DFT results

r²SCAN+rVV10 predicts that Ca3Te4Zn in No. 215 has a static relative permittivity of 7.3.

r²SCANh gives potassium metaantimonate (KSbO3) in No. 148 a static relative permittivity of 6.9.

r²SCAN gives strontium orthoplumbate (Sr2PbO4) in No. 55 a static relative permittivity of 13.6.

PBE0 gives CaHfBr6 in R-3 a static relative permittivity of 9.6.

r²SCAN+U, with HSE06's ε∞ gives CuHgMn2O6 in No. 12 a static relative permittivity of 9.1.

r²SCANh gives pyrochlore Lu2O7Pt2 a static relative permittivity of 13.9.

B3LYP predicts that N3ScY2 in No. 164 has a static relative permittivity of 69.8.

r²SCAN gives zircon-type lutetium phosphate in No. 141 a static relative permittivity of 8.8.

r²SCAN gives Cd2Si2As3P in C2 a static relative permittivity of 13.4.

r²SCANh predicts that Hf2O6Ti in No. 136 has a static relative permittivity of 45.2.

r²SCAN+rVV10 predicts that cadmium indium selenide (CdIn2Se4) in No. 121 has a static relative permittivity of 10.3.

r²SCANh predicts that monocalcium aluminate (CaAl2O4) in No. 4 has a static relative permittivity of 8.6.